First-principles data

| formula | space group | case | functional | remark | result |
|---|---|---|---|---|---|
| As₂SbSe₆ | C2/c, #15 | recoil-free γ-ray resonance absorption by antimony-121 | r²SCAN+rVV10 | - | isomer shift against InSb (Sb) -4.46 mm/s; quadrupole coupling (Sb) 0.58 mm/s; field gradient Vzz (Sb) -1.33 ×10²¹ V/m²; field gradient's asymmetry (Sb) 0.47 |
| GeS₅Y₂ | P2₁/c, #14 | - | DFT (r2SCAN) | - | hole mass (at 14° from [10−1]) 0.72 m_e; hole mass (along b) 2.0 m_e; hole mass (at 12° from [101]) 4.2 m_e |
| CuFeIn₂Rh₄ | P4/mmm, #123 | - | DFT (r2SCAN) | - | interband ε2 (3 eV) 14; interband ε2 (5 eV) 6.8 |
| AlIn₆Mg₅ | Immm, #71 | - | DFT (r2SCAN) | - | nearest neighbours (Mg–In) 3.09 Å; nearest neighbours (Mg–Al) 3.14 Å |
| Sr2UF8 | C2/m | - | r²SCAN+U shifted to the HSE06 gap | - | refractive index at long wavelengths 1.58; electronic permittivity 2.49; refractive index at 589 nm 1.59; birefringence at long wavelengths 0.015; birefringence at 589 nm 0.015; Abbe number 79 |
| CsTh2(PO4)3 | C2/c | - | DFT (r2SCAN) | - | electrons per atom (filled shells, P 3p) 1.0; band centre from the valence band top (filled shells, P 3p) -4.88 eV; electrons per atom (filled shells, O 2p) 4.9; band centre from the valence band top (filled shells, O 2p) -2.54 eV |
| Br₃CsV | P6₃/mmc, #194 | - | r²SCAN+U+rVV10 | - | mean spins with what they induce (V) 3 μB |
| Li3PuCl7 | Cm | - | r²SCAN+rVV10 shifted to the HSE06 gap | - | refractive index at long wavelengths 1.82; electronic permittivity 3.32; refractive index at 589 nm 1.93; birefringence at long wavelengths 0.037; birefringence at 589 nm 0.076; onset of direct absorption at 1 per μm 2.34 eV |
| Ag7In4Ga | C2/m | - | DFT (r2SCAN) | - | states at the Fermi level 0.24 per eV per atom |
| C₁₈H₂₀Cl₆N₂Si₂ | P1̄, #2 | - | r²SCAN+rVV10 | - | gap slope with pressure -162 meV/GPa; computed gap slope with log volume 1.53 eV; computed least direct gap slope with log volume 1.40 eV; hydrostatic bulk modulus 9.4 GPa |
| F₃FeNa | Cmcm, #63 | - | r²SCAN+U | - | mean spins with what they induce (Fe) 4 μB |
| Ti2Ni9Cu | P4/mmm | - | DFT (r2SCAN) | - | states at the Fermi level 0.63 per eV per atom |
| Br₃CoRb | P6₃/mmc, #194 | - | r²SCAN+U+rVV10 | - | electron mass (in the ab plane) 21 m_e; electron mass (along c) 27 m_e |
| Nb2W3B2 | C2/m | - | DFT (r2SCAN) | - | colour CIELAB (L*) 79; colour CIELAB (a*) 1; colour CIELAB (b*) 3; colour CIELAB (C*) 3 |
| Ge₂NbNi₄ | P4₂/mnm, #136 | - | DFT (r2SCAN) | - | unscreened plasma energy of free electrons 2.73 eV; least unscreened plasma energy over polarisations 2.51 eV; lowest plasmon 18.91 eV; plasmonic quality −ε1/ε2 at 633 nm 0.12; sunlight absorbed by an opaque piece 40 %; daylight through a 10 nm film 26 % |
| C₁₆H₃₀Al₂N₂O₂ | P1̄, #2 | - | hybrid DFT (HSE06) | - | computed band gap 3.6 eV |
| L21 AlFe₂V | - | - | r²SCAN shifted to the HSE06 gap | - | refractive index at long wavelengths 4.94; electronic permittivity 24.4; refractive index at 589 nm 6.80; onset of direct absorption at 1 per μm 1.71 eV; computed onset above band gap 0.54 eV; onset of direct absorption at 10 per μm 2.00 eV |
| GeP₂ | Pbam, #55 | - | r²SCAN+rVV10 | - | nearest neighbours (P–P) 2.28 Å; nearest neighbours (Ge–P) 2.31 Å |
| Mg₂Sc₃Y | P4/mmm, #123 | - | DFT (r2SCAN) | - | bulk modulus 49 GPa |
| H₄La₂Se | R3̄m, #166 | - | r²SCAN shifted to the HSE06 gap | - | refractive index at 589 nm (across c) 2.66; refractive index at 589 nm (along c) 2.60 |
| Ag₂InTm | Fm3̄m, #225 | - | DFT (r2SCAN) | metallic, and in good metals electrons carry most of the heat | bulk over shear modulus 3.25; longitudinal sound speed 3.54 km/s; transverse sound speed 1.65 km/s; mean sound speed 1.86 km/s; Debye temperature 203 K; minimum lattice thermal conductivity 0.51 W/(m K) |
| weberite-type Ag₂CrF₇Mg | Imma, #74 | - | r²SCAN+U | - | hole mass (along c) 5.5 m_e; hole mass (along a) 19 m_e; hole mass (along b) 24 m_e |
| F₅Hg₂Na | Cmcm, #63 | - | DFT (r2SCAN) | - | mean Bader basin volume (Na) 8.5 Å³; mean Bader basin volume (Hg) 19.7 Å³; mean Bader basin volume (F) 15.9 Å³ |
| AuPt₅ | C2/m, #12 | - | DFT (r2SCAN) | - | resistivity times mean free path along worst axis 8.16 ×10⁻¹⁶ Ω m² |
| As₂BaCePt₂ | P3̄m1, #164 | - | DFT (r2SCAN) | - | volume 24 Å³/atom |
| As₂Hg | C2/m, #12 | - | r²SCAN+rVV10 | - | states at Fermi level with spin-orbit coupling 0.11 per eV per atom |
| IrPtZnGa | Pmmm | - | DFT (r2SCAN) | - | electrons per atom (filled shells, Ir 5d) 8.3; band centre from the Fermi level (filled shells, Ir 5d) -2.86 eV; electrons per atom (filled shells, Pt 5d) 9.1; band centre from the Fermi level (filled shells, Pt 5d) -3.86 eV; electrons per atom (filled shells, Zn 3d) 10; band centre from the Fermi level (filled shells, Zn 3d) -7.55 eV |
| AlHf₂Si₃ | Amm2, #38 | - | DFT (r2SCAN) | metallic, and in good metals electrons carry most of the heat | bulk over shear modulus 1.35; longitudinal sound speed 5.80 km/s; transverse sound speed 3.54 km/s; mean sound speed 3.91 km/s; Debye temperature 457 K; minimum lattice thermal conductivity 1.1 W/(m K) |
| C₄H₆N₄O₄ | P1̄, #2 | - | r²SCAN+rVV10 | - | mean Bader basin volume (C) 7.9 Å³; mean Bader basin volume (H) 3.5 Å³; mean Bader basin volume (O) 16.0 Å³; mean Bader basin volume (N) 11.6 Å³ |
| As₂Ba₂O₈Sr | R3̄m, #166 | - | DFT (r2SCAN) | - | bulk modulus 81 GPa |
| As₂GdK₂O₈Rb | P3̄m1, #164 | - | DFT (r2SCAN) | - | electron mass (in the ab plane) 2.2 m_e; electron mass (along c) 2.3 m_e |
| CoF₆KRb₂ | C2/m, #12 | - | r²SCAN+U | - | nearest neighbours (Co–F) 1.91 Å; nearest neighbours (K–F) 2.52 Å; nearest neighbours (Rb–F) 2.88 Å |